{"compound": "K4H3F", "space_group": "Pm-3m", "system": "O_{F} center, 1 of 4 replaced", "method": "WC", "net spin magnetization integrated over the cell [Bohr magnetons]": 1, "maximum atom-resolved spin moment [Bohr magnetons]": 0.657}
{"compound": "Zn7S4Se3", "space_group": "Cm", "system": "neutral V_{S} center (site 4 of 4), 28-atom supercell, elemental reference states", "method": "DFT (LDA)", "remark": "doubtful: it includes the strain energy of another functional's geometry", "defect formation energy [eV]": 4.3}
{"compound": "Ru2SrGeP", "space_group": "I4mm", "method": "DFT (LDA)", "DOS near EF (about ±0.4 eV) [states/eV per atom]": 0.451}
{"compound": "Ga3B5N4As4", "space_group": "Cm", "system": "neutral As_{B} center (site 1 of 5), 32-atom supercell, elemental reference states", "method": "AM05", "remark": "doubtful: it includes the strain energy of another functional's geometry", "defect formation energy [eV]": 3.7}
{"compound": "Mo2CaSrO8", "space_group": "I-4", "method": "PET-OMat-S (machine-learned potential)", "bulk modulus [GPa]": 68}
{"compound": "NiSeS", "system": "2D form", "method": "DFT (LDA)", "DOS near EF (about ±0.4 eV) [states/eV per atom]": 0.474}
{"compound": "Cs2LaAgI6", "space_group": "P-3m1", "method": "PBEsol+D3", "remark": "doubtful: it includes the strain energy of another functional's geometry", "formation enthalpy [eV atom⁻¹]": -1.8}
{"compound": "Mo3B2", "space_group": "P4/mbm", "system": "Si_{Mo} center (6-fold site), 1 of 18 replaced", "method": "r2SCAN+SOC", "DOS near EF (about ±0.4 eV) [states/eV per atom]": 0.470}
{"compound": "RbAlPH", "space_group": "P63mc", "system": "Si substituting for P, 1 in 18", "method": "DFT-HSE06", "calculated largest Eg near the Fermi energy [eV]": 1.545, "calculated highest occupied to lowest unoccupied eigenvalue gap [eV]": 1.545, "net spin magnetization integrated over the cell [Bohr magnetons]": 1, "maximum atom-resolved spin moment [Bohr magnetons]": 0.331}
{"compound": "Sc3Ru2Ir", "space_group": "P-3m1", "method": "DFT-PBEsol", "remark": "without LO-TO splitting", "top zone-centre optical mode [cm-1]": 272}
{"compound": "GaNiFe2 inverse Heusler alloy", "system": "neutral Fe_{Ga} center, 32 atoms per supercell", "method": "DFT-r2SCAN", "DOS near EF (about ±0.4 eV) [states/eV per atom]": 0.552, "spin polarisation near the Fermi level [%]": -34.54, "net spin magnetization integrated over the cell [Bohr magnetons]": 46.13, "maximum atom-resolved spin moment [Bohr magnetons]": 3.013}
{"compound": "Sc2HfIn", "space_group": "P4/mmm", "system": "Cd substituting for Sc, 1 in 16", "method": "DFT-PBEsol", "unit-cell parameter a [angstrom]": 3.242, "cell parameter along the c axis [angstrom]": 8.346, "average distance from the impurity site to the 12 nearest atoms [angstrom]": 3.151, "ΔV/V (per-atom volumes) [%]": -0.222}
{"compound": "CdHgZnSe3", "space_group": "P3m1", "system": "neutral Se-on-Hg antisite (site 1 of 2), 36-atom cell, from the pure elements", "method": "MS-B86bl", "remark": "doubtful: it includes the strain energy of another functional's geometry", "defect formation energy [eV]": 1.6}
{"compound": "ordered Hf0.2Ti0.8N", "space_group": "I4/mmm", "system": "(110) facet, film 8.6 angstroms in thickness", "method": "AM05", "remark": "doubtful: it includes the strain energy of another functional's geometry", "surface energy σ [J/m^2]": 1.5}
{"compound": "Ti2Pt2SSe7", "space_group": "P3m1", "system": "Te substituting for Se (site 6 of 7), 1 in 21", "method": "DFT (LDA)", "DOS near EF (about ±0.4 eV) [states/eV per atom]": 0.368}
{"compound": "Ga6AlP4As3", "space_group": "Imm2", "system": "Si substituting for P (site 2 of 4), 1 in 8", "method": "PET-OMat-S (machine-learned potential)", "energy of substitution [eV]": 1.4}